DFT results

| Compound | Symmetry | Functional | Mean first-shell distance at the Bi site [Å] |
|---|---|---|---|
| Hf2TiPd4Bi4 | Pm | DFT-r2SCAN | 3.046 |